compound; space group; case; method; remark; result
intermetallic NiAg2Zn5; I4/mmm, no. 139; neutral Ni vacancy (V_{Ni}), 32-atom cell; GGA-PBEsol; -; density of states within about 0.4 eV of the Fermi energy 0.269 states/eV per atom
Ag2AlTe3; Cc; neutral Ag-on-Al antisite, 36-atom cell, from the pure elements; AM05; doubtful: it includes the strain energy of another functional's geometry; defect formation enthalpy ΔHf 1.95 eV
Y2IrNi; P4/mmm; neutral Ir-on-Y antisite, 32-atom cell; LDA; -; density of states within about 0.4 eV of the Fermi energy 0.679 states/eV per atom
GaAl7P4As4; P1, no. 1; neutral Al vacancy (V_{Al}) (site 6 of 7), 32-atom cell, from the pure elements; GGA-PBEsol; doubtful; defect formation enthalpy ΔHf 4.16 eV
lithium oxide (LiO); C2/m, no. 12; Mg on the Li site (Mg_{Li}), 1 in 24; HSE; -; "a 5.662 angstrom; unit cell dimension b 3.480 angstrom; lattice constant c 3.925 angstrom; ⟨dNN⟩ (dopant site, 5-fold coordination) 2.014 angstrom; ΔV_atom/V_atom 2.137 %"
Hf2Mn3Ga; P63/mmc; -; r2SCAN+rVV10; -; density of states within about 0.4 eV of the Fermi energy 0.824 states/eV per atom
titanium tungsten molybdenum carbide (Ti2WMoC4); R3m, no. 160; (11-20)-oriented surface, 4.6 Å film; r2SCAN+rVV10+SOC; -; density of states within about 0.2 eV of the Fermi energy 0.442 states/eV per atom
CaPb4Te2Se3; Cm, no. 8; -; SG4; doubtful: it includes the strain energy of another functional's geometry; formation energy from the elements -0.69 eV per atom
intermetallic Zr3TiCd2Au2; P21/m, no. 11; -; GGA-PBEsol; -; "density of states within about 0.4 eV of the Fermi energy 0.693 states/eV per atom; alloy formation enthalpy from the P21/m parent compounds Ti2CdAu and Zr2CdAu 5.680 meV atom⁻¹"
HfTiSe3Te; P3m1, no. 156; -; rev-vdW-DF2; doubtful; density of states within about 0.4 eV of the Fermi energy 0.394 states/eV per atom
tantalum arsenide (Ta3As); I-4, no. 82; -; GGA-PBEsol; without LO-TO splitting; highest phonon wavenumber at q = 0 (without LO–TO splitting) 280 cm^-1
intermetallic Au4Zn3In; P4/mmm, no. 123; neutral Zn vacancy (V_{Zn}) (site 2 of 3), 32-atom cell, from the pure elements; MS-B86bl; doubtful: it includes the strain energy of another functional's geometry; defect formation enthalpy ΔHf 0.60 eV
lanthanum palladium phosphide (LaPd4P2); P42/mnm, no. 136; -; GGA-PBEsol; -; density of states within about 0.4 eV of the Fermi energy 0.621 states/eV per atom
intermetallic MoMn2Al; -; (110)-oriented film, about 8 Å thick, with Ga for the outermost Al; PBEsol+DMFT; -; "maximum long-time d-shell magnetic moment in the paramagnetic phase 1.827 μB; largest instantaneous d-shell moment m_inst 2.644 μB; quasiparticle mass enhancement factor m*/mb 2.834"
intermetallic Co3PtNi3; P63/m, no. 176; (0001)-oriented surface, 4.1 Å film; HSE; -; work function Φ 4.40 eV
SrFe2OSe2; Pmmn, no. 59; Na on the Sr site (Na_{Sr}), 1 in 4; r²SCAN; not the ground state; "total spin moment ms of the cell 33 μB; largest local magnetic moment (spin contribution) 3.387 μB"
Ga2Al2AsSb3; Cm, no. 8; neutral Al-on-Ga antisite defect (Al_{Ga}) (site 4 of 4), 48-atom cell, from the pure elements; r²SCAN; -; defect formation enthalpy ΔHf -0.07 eV
MgPb3S2Se2; Pmm2, no. 25; neutral Se vacancy (V_{Se}) (site 1 of 2), 32-atom cell, from the pure elements; r²SCAN; -; defect formation enthalpy ΔHf 2.48 eV
ordered LuSe0.75S0.25; Pm-3m, no. 221; -; HSE; -; computed band-gap energy 0.00 eV
ordered Sr0.5Ca0.5Bi3; P4/mmm, no. 123; In on the Bi site (In_{Bi}) (next to 8 Bi and 4 Sr), 1 in 24; HSE; doubtful; density of states within about 0.4 eV of the Fermi energy 0.447 states/eV per atom
magnesium mercury telluride (MgHg2Te3); Imm2, no. 44; -; GGA-PBEsol; doubtful: the gap is so narrow that the bands may be inverted; conduction-band effective mass 0.03 m_e
BaSrGe3; Cmcm; (001) surface, 10.5 Å film; GGA-PBEsol; -; work function Φ 3.04 eV
Y4SiPTe2; P2/m, no. 10; neutral Te vacancy (V_{Te}) (site 1 of 2), 32-atom cell, from the pure elements; GGA-PBEsol; -; defect formation enthalpy ΔHf 3.78 eV
intermetallic RhCoPt2; R-3m, no. 166; -; LDA; -; "density of states within about 0.2 eV of the Fermi energy 1.463 states/eV per atom; Fermi velocity averaged over the Fermi surface 3.359 10⁵ m/s; spin polarization near the Fermi level -7.23 %; largest local magnetic moment (spin contribution) 1.764 μB"